Computed values

Ru(0001) (clean surface), surface Ru atom (bonded to H and 9 Ru, and to C of the adsorbate; level with the adsorbate-free surface's top heavy atom) beside reacted thiophene (rearranged), adsorbed at an areal density of 0.99/nm² / r2SCAN ΔSCF on r2SCAN+rVV10 geometries (remark: its lab check passed, but had no case like this; other products may be lower) / Ru 3d5/2 core-electron binding energy (CEBE) from EF on a scale anchored to one measured line: 279.81 eV / Ru 3d5/2 core-level shift with respect to the substrate line: -0.18 eV / Ru 3d5/2 XPS shift due to initial-state effects, measured from the substrate's own peak: -0.15 eV / relaxation contribution to the Ru 3d5/2 chemical shift with respect to the substrate peak: -0.03 eV
bare RuAl(110), surface Ru atom (bonded to 6 Al and 4 Ru, and to C of the adsorbate; 0.1 Å above the adsorbate-free surface's top heavy atom) beside reacted COS (split into CO (on Ru) and S (on Al and Ru)), coverage 1.00 per nm² / RPBE ΔSCF on r2SCAN+rVV10 geometries (remark: its lab check passed, but had no case like this; its calibration, in a metal, may not carry over; other products may be lower) / Ru 3d5/2 core-electron binding energy (CEBE) from EF on a scale anchored to one measured line: 279.27 eV